{"formula": "surface step CCHCH2CC* + O* → CCHCHCC* + OH* on the (0001) face of ruthenium", "xc": "harmonic transition-state theory on RPBE//rev-vdW-DF2", "lg(kf/s⁻¹) at 200 °C, site-normalised, unit coverages": -3.0, "lg(kf/s⁻¹) at 300 °C, site-normalised, unit coverages": -0.2, "lg(kf/s⁻¹) at 400 °C, site-normalised, unit coverages": 1.8, "log10 of the backward rate constant in site⁻¹ s⁻¹ at 300 °C and unit coverages": 4.5}
{"formula": "interstitial O near the interface of amorphous Al2O3 on amorphous InGaZn4O7", "case": "2.3 Å into the amorphous Al2O3 from interface 2, bonded to 3 Al at charge 0, bonded to 3 Al at charge -2, Fermi level at the VBM of amorphous InGaZn4O7, against O2 molecules", "xc": "r²SCAN", "remark": "one site in one model; the defect moves or rebonds away from this site; not converged with the cell's size; not checked against measurements", "formation energy (q = -1) [eV]": 1.26, "formation energy (q = -2) [eV]": 1.87}
{"formula": "the gas-phase ion-pair formation e⁻ + Zr(SH)3 → Zr(SH)2⁺ + SH⁻ + e⁻", "xc": "PBE0-D3(BJ)//ωB97X-D3(BJ)", "remark": "not checked against measurements", "thermodynamic energy threshold E_thr at 0 K [eV]": 8.55}
{"formula": "orthorhombic KAu3Sn3", "sg": "Pmmn", "case": "r2SCAN structure, axes a < b < c", "xc": "HSE06", "ballistic conductance per unit area across the (111) plane [×10¹⁵ S/m²]": 0.389}
{"formula": "monoclinic hafnia", "case": "hafnium monovacancy, net spin 0 μB at charge -2 and 1 μB at charge -3, in a metastable form at charge -2", "xc": "r²SCAN", "remark": "one charge is never the lowest (negative U); one vibration describes it poorly; from an extrapolated curve; such barriers missed their lab check, and real ones can be far lower", "non-radiative electron-capture barrier by Marcus theory, starting from charge state -2 [eV]": 0.03}
{"formula": "bare Rh(111) surface", "case": "surface Rh atom (bonded to 9 Rh, and to C and W of the adsorbate; level with the adsorbate-free surface's top heavy atom; one of 3 alike) beside the adsorbed product of the step W(CO)5* → W(CO)4* + CO* (earlier: W(CO)6 dissociates at its bond to CO), coverage 1.01 per nm²", "xc": "r2SCAN+rVV10", "remark": "the product may have lower forms", "minimum bond distance r_min(Rh–Rh) [Å]": 2.64, "largest bond length d(Rh–Rh) [Å]": 2.75, "Rh–C bond length to the adsorbate [Å]": 2.03, "Rh–W bond length to the adsorbate [Å]": 2.65}
{"formula": "Si vacancy with added 3 H near the interface of SiO2 on the polar faces of 4H-SiC", "case": "3.2 Å into the 4H-SiC from interface 1, the Si face, (0001), of 4H-SiC against SiO2", "xc": "HISS", "remark": "one site in one model; the defect moves or rebonds away from this site; not checked against measurements", "energy required to remove 3 H as free atoms, with the charge staying at +1 [eV]": 10.09, "energy required to remove 3 H as free atoms, with the charge staying at 0 [eV]": 13.13, "binding energy (positive if bound) relative to 3 free H atoms (Fermi level at the VBM of 4H-SiC) [eV]": 9.09, "binding energy (positive if bound) relative to 3 free H atoms (Fermi level at mid-gap of 4H-SiC) [eV]": 12.28}
{"formula": "gaseous TiCl(OMe)", "case": "name: chloro(methoxo)titanium", "xc": "B2GP-PLYP-D3(BJ)//ωB97X-D3(BJ)", "remark": "not checked against measurements; spin-contaminated", "vertical EA [eV]": 0.72, "adiabatic electron affinity Eea [eV]": 0.75, "vertical detachment energy (VDE) of the anion [eV]": 0.78}
{"formula": "interstitial H2 molecule in amorphous In-Ga-Zn oxide (In:Ga:Zn = 5:1:3)", "case": "mean over sites beside voids, Fermi level at the conduction band minimum, against H2 gas", "xc": "DD-PBE0", "remark": "a learned potential made the glass; not checked against measurements", "E_f(intact H2, q = 0) [eV]": 0.31}
{"formula": "non-crystalline In-Ga oxide of metal composition In:Ga = 1:5", "case": "O atom (bonded to 3 Ga; 3.68 Å from the defect) at interstitial H (charge -1; as a hydroxyl; nearest metals Ga at 2.5 Å, Ga at 2.5 Å, Ga at 2.7 Å, Ga at 3.0 Å and Ga at 3.1 Å)", "xc": "HSE06 on r2SCAN geometries", "remark": "such values missed their lab check; a learned potential made the glass; metals trap two of the electrons, and in HSE06 such forms are almost never as stable as charge +1; includes a lasting rearrangement of the glass", "¹⁷O quadrupolar coupling constant C_Q [MHz]": 4.40}
{"formula": "underdense amorphous InGaZnO4 of density 4.75 g/cm³", "case": "Ga atom (neighbours O at 1.86, 1.89, 1.92, 1.97 and 2.05 Å; nearest metal Ga at 2.75 Å; 4.2 Å from the defect) at interstitial H (charge 0; as H on metal; nearest metals Zn at 1.6 Å, Ga at 3.5 Å, Ga at 4.1 Å, Ga at 4.2 Å and In at 4.4 Å)", "xc": "LAK on r2SCAN geometries", "remark": "a learned potential made the glass; the isotropic part lacks core polarization; this form is never the stable one in HSE06", "isotropic hyperfine parameter for ⁶⁹Ga [MHz]": -34.2, "⁶⁹Ga hyperfine tensor principal component with the smallest absolute value [MHz]": -32.7, "⁶⁹Ga HFC tensor principal value of intermediate magnitude [MHz]": -34.7, "largest-magnitude principal component of the gallium-69 hyperfine interaction [MHz]": -35.2}
{"formula": "amorphous oxide with a metal composition of In:Ga:Zn = 1:2:1", "case": "Ga atom (neighbours O at 1.81, 1.85, 1.89 and 1.90 Å; nearest metal Zn at 3.04 Å; 3.02 Å from the defect) at interstitial H (charge +1; as a hydroxyl; nearest metals Zn at 2.3 Å, Ga at 2.5 Å, In at 2.7 Å, Zn at 2.8 Å and Ga at 3.0 Å)", "xc": "r2SCAN ΔSCF", "remark": "not checked against measurements; a learned potential made the glass; includes a lasting rearrangement of the glass; without the cell's charged background, about 0.2 eV higher per unit of positive charge", "Ga 2p XPS binding energy shift vs. the mean over Ga atoms in the defect-free film [eV]": -0.23}
{"formula": "wurtzite AlN with Sc on 8.33% of the cation sites", "case": "stress-free, one quasi-random Al44Sc4N48 cell", "xc": "HSE06", "remark": "the same calculation in r2SCAN+rVV10 missed its lab check", "kt^2 [%]": 9.8}
{"formula": "rearranged form of fluorinated β-Ga2O3(010), with terminal F and bridging F, after replacing 2.2 O per nm² by 2 F each", "case": "1.37 nm² cell", "xc": "r2SCAN+rVV10", "remark": "a rebuilt layer, which a real surface needn't reach; from a provisional projection", "mean ICOHP before surface modification of the Ga–F and Ga–O backbonds that stay unbroken (surface Ga that binds 1 of the added F atoms) [eV]": -4.69, "post-modification mean ICOHP of intact back-bonds to F and O at surface Ga sites with 1 added F [eV]": -4.72}
{"formula": "[GeCl3(OH)3]2− in water", "case": "octahedral, singlet", "xc": "B3LYP-D4/C-PCM with no outer waters", "d_min(Ge–Cl) [Å]": 2.442, "greatest distance from Ge to a bonded Cl atom [Å]": 2.447, "Ge–OH distance [Å]": 1.860}
{"formula": "a-SiO2 slab with 4.1 surface OH per nm²", "case": "reaction O-[C4H12NSi]* + Hf(OtBu)4 → O-Hf(OtBu)3* + [C4H12NSi]OtBu (Hf(OtBu)4 = tetrakis(tert-butoxo)hafnium) at a full inhibitor layer of bis(dimethylamino)dimethylsilane (bound by SiMe2(NMe2)2 + H* → SiC4H12N* + C2H7N; 2.1 per nm²), less one molecule per cell,, 1.45 nm² cell", "xc": "rev-vdW-DF2//r2SCAN+rVV10", "remark": "not checked against measurements; one patch of a glass that a learned potential made; the reference layer relaxed to a lower form; the slab has a lower form", "reaction energy with the products still adsorbed, referenced to the separated reactants [eV]": 0.19, "reaction energy between isolated reactants and isolated products [eV]": 0.30}